## NbPtSi in Pnma, point defect V_Nb[0], niobium-rich environment
r2SCAN results
formation energy without structural relaxation: 2.08 eV
change in total magnetic moment: 0.0 Bohr magnetons

## LaIr₂Zn₂ in P4/mmm, point defect V_Zn[0], zinc-rich environment
r2SCAN results
formation energy without structural relaxation: 2.14 eV
change in total magnetic moment: 0.0 Bohr magnetons

## YZnSn₂ in P4/nmm, point defect V_Zn[0], zinc-rich environment
r2SCAN results
formation energy without structural relaxation: 0.76 eV

## orthorhombic gadolinium scandate, point defect V_O[0], 8d site (0.2, 0.56, 0.69), O-rich conditions
r2SCAN results
formation energy without structural relaxation: 6.99 eV
change in total magnetic moment: 0.0 Bohr magnetons

## GaNbO4 in P2/c, neutral Ga vacancy, Ga-rich
r2SCAN results
formation energy without structural relaxation: 11.58 eV
change in total magnetic moment: 1 Bohr magnetons

## luzonite-type InGa3P4 in P-43m, neutral P vacancy, P-rich
r2SCAN results
formation energy without structural relaxation: 3.91 eV
change in total magnetic moment: 1 Bohr magnetons

## La2BiO2 in I4/mmm, neutral O vacancy, O-rich
r2SCAN results
formation energy without structural relaxation: 6.52 eV

## 1T-PtSe2 in P-3m1, neutral Pt vacancy, Pt-rich
r²SCAN+rVV10 results
formation energy without structural relaxation: 3.53 eV
change in total magnetic moment: 0.0 Bohr magnetons

## scandium digermanide in Cmcm, point defect V_Ge[0], Wyckoff 4c, x = 0, y = 0.75, z = 0.25, germanium-rich
r2SCAN results
formation energy without structural relaxation: 1.16 eV
change in total magnetic moment: 0.0 Bohr magnetons

## Cr₃PdN in P4̄m2, point defect V_N[0], nitrogen-rich environment
r2SCAN results
formation energy without structural relaxation: 2.86 eV
change in total magnetic moment: 0.0 Bohr magnetons

## magnesium tin nitride in Pna2₁, point defect V_Mg[0], magnesium-rich environment
r2SCAN results
formation energy without structural relaxation: 7.70 eV
change in total magnetic moment: 2 Bohr magnetons

## Y₃Ag₃Ga₈ in Immm, point defect V_Ga[0], Ga-rich growth conditions, 8l position at fractional coordinates 0, 0.28, 0.14
r2SCAN results
formation energy without structural relaxation: 1.13 eV
change in total magnetic moment: 0.0 Bohr magnetons

## Ru₃IrO₈ in Immm, point defect V_Ru[0], ruthenium-rich environment, lattice site 4f at (x, y, z) = (0.25, 0.5, 0)
r2SCAN results
formation energy without structural relaxation: 6.12 eV
change in total magnetic moment: -1.5 Bohr magnetons

## Ir₆Sn₅B₂ in P6̄2m, point defect V_Ir[0], iridium-rich environment
r2SCAN results
formation energy without structural relaxation: 1.66 eV
change in total magnetic moment: 0.0 Bohr magnetons

## LaIrIn5 in P4/mmm, neutral Ir vacancy, Ir-rich
r2SCAN results
formation energy without structural relaxation: 1.91 eV
change in total magnetic moment: 0.0 Bohr magnetons

## SrMg(SO₄)₂ in R3̄, point defect V_Sr[0], strontium-rich environment
r2SCAN results
formation energy without structural relaxation: 12.23 eV
change in total magnetic moment: 2 Bohr magnetons

## Hg4ZnTe5 in R3m, neutral Te vacancy, site 3a at 0 0 0.95, Te-rich
r²SCAN+rVV10 results
remark: ends as Hg on Te's site beside a vacancy of Hg
formation energy without structural relaxation: 3.03 eV

## CsCu₂Br₃ in Cmcm, point defect V_Cu[0], copper-rich environment
r²SCAN+rVV10 results
formation energy without structural relaxation: -0.03 eV

## CH₃CsN₂O in P2₁2₁2₁, point defect V_O[0], oxygen-rich environment
r²SCAN+rVV10 results
formation energy without structural relaxation: 4.72 eV
change in total magnetic moment: 0.0 Bohr magnetons

## Pt in Fm-3m, neutral Pt vacancy, Pt-rich
r2SCAN results
formation energy without structural relaxation: 0.96 eV
change in total magnetic moment: 0.0 Bohr magnetons

## YbTl in Pm3̄m, point defect V_Tl[0], thallium-rich environment
r2SCAN results
formation energy without structural relaxation: 1.45 eV
change in total magnetic moment: 0.0 Bohr magnetons

## BaAl₄O₇ in Pnma, point defect V_O[0], Wyckoff 4c, x = 0.34, y = 0.25, z = 0.71, oxygen-rich
r2SCAN results
formation energy without structural relaxation: 6.68 eV
change in total magnetic moment: 0.0 Bohr magnetons

## Mg5SeS4 in I4/mmm, neutral Mg vacancy, site 2a at 0 0 0, Mg-rich
r2SCAN results
formation energy without structural relaxation: 5.45 eV
change in total magnetic moment: 0.0 Bohr magnetons

## Ba3Sb2O in Pbam, neutral Sb vacancy, site 4h at 0.11 0.98 0.5, Sb-rich
r²SCAN+rVV10 results
formation energy without structural relaxation: 2.40 eV